DFT results

When the reaction AlCl2* + F* + HCl(g) → AlCl3* + HF(g) at a top Al atom (originally bonded to 5 F) on α-AlF3(01-12) at its fivefold site (1.92 nm² cell) is calculated with r2SCAN+rVV10 (remark: not checked against measurements; a state may be metastable), the reaction energy for uptake of the ligand is 1.75 eV.
We ran rev-vdW-DF2//r2SCAN+rVV10 on the reaction Al(CH3)* + F* + CH4(g) → Al(CH3)2* + HF(g) at a top Al atom (originally bonded to 2 O and 2 F) on a-Al$_{2}$O$_{3}$ with 7.2 F/nm² (1.11 nm² cell) (remark: not checked against measurements; a state may be metastable; one patch of a glass that a learned potential made; the surface is metastable, as it has a lower form) and found that its reaction energy for uptake of the ligand is 2.28 eV.
When the reaction Hf* + CH3COOH(g) → Hf(CH3COO)* + H* (on O) at a top Hf atom (originally bonded to 5 O) on adsorbate-free amorphous HfO$_{2}$ (1.19 nm² cell) is calculated with RPBE//r2SCAN+rVV10 (remark: not checked against measurements; one patch of a glass that a learned potential made), the reaction energy for uptake of the ligand is -1.34 eV.
When the reaction Zr(C2H5)* + F* + Zn(C2H5)2(g) → Zr(C2H5)2* + ZnF(C2H5)(g) at the added Zr atom (originally bonded to 6 F) on β-ZrF4(100) with one added ZrF4 unit (1.54 nm² cell) is calculated with rev-vdW-DF2//r2SCAN+rVV10 (remark: not checked against measurements), the reaction energy for uptake of the ligand is 1.02 eV.